Calculated properties

[PBEsol] W substituting for Ti at the (131) twin boundary in C54 TiSi₂, solute loading 1.37 atoms nm⁻², a the shortest axis, c the longest (remark: not checked against measurements; the solute's site lies off the boundary plane): segregation energy from the same sort of site in bulk TiSi2 (negative if bound) (most stable site) = 0.10 eV